Within GFN1-xTB (tight binding), GeSi₂N₄ (P2₁/m) (biaxial ε∥ = -1%, (001) plane) is found to have an energy relative to the unstrained structure of 2.235 meV per atom and an average of the two in-plane principal stresses (tension taken as positive) of -3.076 GPa. Sr₂ZrSnO₆ (P4/mmm) was studied in WC, where its calculated VBM–CBM gap equals 2.30 eV. Zr₂HfSiO₈ (Cmmm) was studied in optB88-vdW, where its calculated VBM–CBM gap equals 2.41 eV. VNbCN (P3m1) (biaxial ε∥ = +3%, (112̄0) plane) was studied in DFT-PBE, where its density of states N(E) averaged over approximately EF ± 0.2 eV equals 0.533 states/eV per atom, its mean Fermi speed equals 3.261 10⁵ m/s, its energy relative to the unstrained structure equals 32.61 meV per atom and its average of the two in-plane principal stresses (tension taken as positive) equals 16.91 GPa. Within BLYP, NbRu2Al (Fm-3m) is found to have a density of states N(E) averaged over approximately EF ± 0.2 eV of 0.068 states/eV per atom. Within DFT-PBEsol, WMo₃O₁₂ (Pm) (ε_[100] = -2.4%, uniaxial) is found to have a directionally averaged hole effective mass (harmonic mean) of 1.671 m_e. TaCr₄C₅ (R3̄m) (FM) was studied in BLYP, where its magnetic moment equals 0.00 μB/atom. Within MACE-MPA-0 (machine-learned potential), FeSi-type RuSi (P213) (-2.25% biaxial strain in the (001) plane) is found to have an energy relative to the unstrained structure of 14.11 meV per atom and an average of the two in-plane principal stresses (tension taken as positive) of -7.966 GPa. HgBa₂MnO₄ (P4/mmm) was studied in DFT-PBEsol (remark: doubtful), where its cell parameter along the c axis equals 9.632 Å. B2 NiAl (Pm-3m) (-2% uniaxial strain along [111]) was studied in DFT-PBEsol, where its frequency of the lowest Γ-point optical mode (negative values denote imaginary frequencies) equals 298.7 cm⁻¹. Within DFT-PBE, Cs₂AgAlI₆ (P4/mmm) is found to have a theoretical density of 4.644 g/cm^3, a mean nearest-neighbour (NN) spacing of 3.084 Å, an a-axis length of 5.879 Å, a cell parameter along the c axis of 12.02 Å and an average distance from the Ag site to its 6 nearest neighbors of 3.072 Å. Within DFT-PBE, NiIr₂Sn₂ (I4₁/amd) is found to have a ΔEf of 0.08 eV/atom. Within DFT-r2SCAN, Pb₂NbTiO₆ (P4/mmm) (ε_[110] = +1%, uniaxial) is found to have a density of states N(E) averaged over approximately EF ± 0.2 eV of 0.239 states/eV per atom, a spin polarisation of the electronic states near the Fermi level of 24.96 % and a max. atomic spin moment ms of 0.402 μB. Within DFT-PBE, Ti₈Si₅Ge₃ (C2/m) (remark: doubtful: the average over energy may be far from the value at the Fermi level itself, and can even change the other way) is found to have a density of states N(E) averaged over approximately EF ± 0.4 eV of 0.590 states/eV per atom. Within optB88-vdW, Al4PAs3 (P-43m) is found to have a conduction-band effective mass of 0.32 m_e. HfWCGe (R3m) was studied in DFT-PBE (remark: doubtful: it includes the strain energy of another functional's geometry), where its ΔEf equals -0.34 eV/atom.